DFT results

r2SCAN predicts that TaBe3 (space group R-3m) has a bulk modulus K of 170 GPa.
r2SCAN predicts that AlFe5Mn2 (space group I4/mmm) has a bulk modulus K of 143 GPa.